Calculated properties

LDA gives Sb substituting for Se in Ag2SeO3 (P21/c) (1 in 8) (remark: doubtful: it includes the strain energy of another functional's geometry) a ΔE_sub of -1.13 eV.

PET-MAD-S 1.6 (machine-learned potential) gives a substitutional Si impurity at the Al site in Ga2AlPAs2 (C2, No. 5) (1 out of 6) a ΔE_sub of 1.15 eV.

PBEsol+D3(BJ) gives a substitutional Sr impurity at the Ba site in BaP3 (P21/c, No. 14) (1 out of 8) (remark: doubtful: it includes the strain energy of another functional's geometry) a ΔE_sub of 0.25 eV.

SevenNet-l3i5 (machine-learned potential) predicts that a substitutional Au impurity at the Zn site in Ag2ZnSiO4 (Pc, No. 7) (1 out of 4) has a ΔE_sub of 3.85 eV.